First-principles data

compound & theory & dTS(C–C) of the breaking bond [Å] & rigid-slab imaginary frequency at the first-order saddle point, given as a positive number [cm-1] & net Bader charge of the adsorbate at the transition state [e] & ZPE difference between transition state and initial state [eV] \\
\hline
CH₃C(a) → CH₃(a) + C(a) on the ruthenium (10-15) surface & rev-vdW-DF2 & 2.02 & 386 & -0.66 & -0.06 \\
CH₂C(a) → CH₂(a) + C(a) on the iridium (211) surface & rev-vdW-DF2 & 2.39 & 210 & -0.51 & -0.10 \\
the reaction CCHCHCCO* → CCHCHC* + CO* on Rh(211) & rev-vdW-DF2 & 1.67 & 336 & -0.91 & -0.07 \\